| compound | space group | case | method | remark | result |
|---|---|---|---|---|---|
| Fr4TlF5 | I4 | O substituting for F (5-fold site), 1 in 15 | PBEsol | - | net spin magnetisation per cell 1 Bohr magnetons; largest single-site spin moment (m_max) 0.411 Bohr magnetons |
| ScIn2N3 | P3m1 | neutral In-site vacancy (site 2 of 2), 24-site supercell | LDA | - | net spin magnetisation per cell 2.943 Bohr magnetons; largest single-site spin moment (m_max) 0.708 Bohr magnetons |
| MgZn2SeTe2 | P3m1 | neutral interstitial H atom, 24-site supercell | LAK | doubtful | net spin magnetisation per cell 0.094 Bohr magnetons; largest single-site spin moment (m_max) 0.016 Bohr magnetons |
| wurtzstannite copper zinc silicon selenide | - | Mn on the Si site, substituted fraction x = 1/4 | r2SCAN | - | net spin magnetisation per cell 3.074 Bohr magnetons; largest single-site spin moment (m_max) 4.039 Bohr magnetons |
| alpha-cobalt | P6_3/mmc | - | PBEsol | doubtful | net spin magnetisation per cell 57.3 Bohr magnetons |
| MgAl4O7 | C2/c | neutral Mg-site vacancy, 48-site supercell | r²SCAN+D3(BJ)-ATM | - | net spin magnetisation per cell 2 Bohr magnetons; largest single-site spin moment (m_max) 0.646 Bohr magnetons |
| β-beryllium oxide | - | Pt on the Be site, 12.5% Pt-doped | rev-vdW-DF2 | - | net spin magnetisation per cell 1.997 Bohr magnetons; largest single-site spin moment (m_max) 1.133 Bohr magnetons |
| LaSi2TaO8 | I-4 | neutral interstitial Si, 24-site supercell | LMBJ | - | net spin magnetisation per cell 0.000 Bohr magnetons; largest single-site spin moment (m_max) 0.832 Bohr magnetons |
| Ag5InF8 | I-4 | neutral Ag-site vacancy (4-fold site), 28-site supercell | r²SCAN+SOC | doubtful | net spin magnetisation per cell 0.033 Bohr magnetons; largest single-site spin moment (m_max) 0.014 Bohr magnetons |
| NaAsS2 | Cc | neutral Na-site vacancy, 32-site supercell | PBEsol | doubtful: the moment doesn't fit the electron count, so bands are partly filled on this k-mesh | net spin magnetisation per cell 0.819 Bohr magnetons; largest single-site spin moment (m_max) 0.083 Bohr magnetons |
| Ca2Nb2O7 (calcium pyroniobate) | Fd-3m | K on the Ca site, substituted fraction x = 1/8 | PBEsol | - | net spin magnetisation per cell 1 Bohr magnetons; largest single-site spin moment (m_max) 0.368 Bohr magnetons |
| CsMnAs | P4/nmm | neutral Cs-site vacancy, 24-site supercell | HSE06 | - | net spin magnetisation per cell 0.000 Bohr magnetons; largest single-site spin moment (m_max) 4.109 Bohr magnetons |
| dolomite-type BaB2SnO6 | - | Nb on the Sn site, substituted fraction x = 1/4 | TASK | - | net spin magnetisation per cell 0.995 Bohr magnetons; largest single-site spin moment (m_max) 0.843 Bohr magnetons |
| NaY3SiS7 | P6_3 | neutral interstitial Na, 24-site supercell | SCAN | - | net spin magnetisation per cell 0.999 Bohr magnetons; largest single-site spin moment (m_max) 0.315 Bohr magnetons |
| Pb3SnS4 | Amm2 | neutral Sn-on-S antisite (next to 5 Pb), 24-site supercell | r²SCAN+rVV10 | - | net spin magnetisation per cell 1.999 Bohr magnetons; largest single-site spin moment (m_max) 0.437 Bohr magnetons |
| Mg2CoWO6 | R3 | neutral W-site vacancy, 40-site supercell | OFR2 | - | net spin magnetisation per cell 12 Bohr magnetons; largest single-site spin moment (m_max) 2.591 Bohr magnetons |
| ferroelectric lithium tantalate | - | Ca on the Li site, substituted fraction x = 1/8 | PBEsol | doubtful | net spin magnetisation per cell 0.117 Bohr magnetons; largest single-site spin moment (m_max) 0.024 Bohr magnetons |
| Ca2BiSbO6 | R3 | Pb on the Bi site, substituted fraction x = 1/4 | r2SCAN | - | net spin magnetisation per cell 1 Bohr magnetons; largest single-site spin moment (m_max) 0.170 Bohr magnetons |
| Al6C3N2 | R-3m | Si substituting for Al (next to 1 C and 3 N), 1 in 24 | r2SCAN | doubtful | net spin magnetisation per cell 0.125 Bohr magnetons; largest single-site spin moment (m_max) 0.004 Bohr magnetons |
| ScCuZrSe4 | Imma | Ti on the Sc site, substituted fraction x = 1/4 | r²SCAN+D3(BJ)-ATM | doubtful: the moment doesn't fit the electron count, so bands are partly filled on this k-mesh | net spin magnetisation per cell 0.889 Bohr magnetons; largest single-site spin moment (m_max) 0.613 Bohr magnetons |
| stannite CZTS | - | Nb on the Cu site, substituted fraction x = 1/10 | AM05 | doubtful | net spin magnetisation per cell 0.450 Bohr magnetons; largest single-site spin moment (m_max) 0.373 Bohr magnetons |
| InAl2N3 | Imm2 | neutral N vacancy (next to 2 Al), 54-atom cell | LDA | doubtful: the moment doesn't fit the electron count, so bands are partly filled on this k-mesh | net spin magnetisation per cell 0.779 Bohr magnetons; largest single-site spin moment (m_max) 0.039 Bohr magnetons |
| ZnAl4GeN6 | Cm | neutral N-site vacancy (site 3 of 4), 36-site supercell | r2SCAN | - | net spin magnetisation per cell 1 Bohr magnetons; largest single-site spin moment (m_max) 0.099 Bohr magnetons |
| β-BeH2O2 | - | As on the O site (site 2 of 2), substituted fraction x = 1/16 | r2SCAN | doubtful: the cell isn't fully relaxed | net spin magnetisation per cell 1 Bohr magnetons; largest single-site spin moment (m_max) 0.093 Bohr magnetons |
| tellurantimony (antimony telluride) | - | Nb on the Sb site, substituted fraction x = 1/14 | r2SCAN | - | net spin magnetisation per cell 2 Bohr magnetons; largest single-site spin moment (m_max) 1.540 Bohr magnetons |
| beta-Ga2O3 | C2/m | Ni substituting for Ga (6-fold site), 25% Ni | r2SCAN | - | net spin magnetisation per cell 1 Bohr magnetons; largest single-site spin moment (m_max) 0.932 Bohr magnetons |
| LiNbO3-type zinc metastannate | R3c | vanadium on the Sn site, substituted fraction x = 1/8 | LC-ωPBE | - | net spin magnetisation per cell 1 Bohr magnetons; largest single-site spin moment (m_max) 1.074 Bohr magnetons |
| AgNCO | P2_1/m | As on the C site, substituted fraction x = 1/8 | r²SCAN+D3(BJ) | - | net spin magnetisation per cell 1 Bohr magnetons; largest single-site spin moment (m_max) 0.339 Bohr magnetons |
| Ga2Al2NP3 | R3m | neutral P-site vacancy (next to 1 Al and 3 Ga), 32-site supercell | TPSSh | doubtful | net spin magnetisation per cell 0.476 Bohr magnetons; largest single-site spin moment (m_max) 0.062 Bohr magnetons |
| ZrO2 | Pca21 | Ca substituting for Zr, 25% Ca | TASK | - | net spin magnetisation per cell 2 Bohr magnetons; largest single-site spin moment (m_max) 0.584 Bohr magnetons |
| TaVMn | Imma | neutral vanadium-on-Ta antisite, 36-site supercell | LDA (VWN) | - | net spin magnetisation per cell 0.000 Bohr magnetons; largest single-site spin moment (m_max) 0.000 Bohr magnetons |
| triple perovskite barium cobalt tantalate | - | neutral Ba-site vacancy (site 1 of 2), 30-site supercell | HSE06 | - | net spin magnetisation per cell 8 Bohr magnetons; largest single-site spin moment (m_max) 3.116 Bohr magnetons |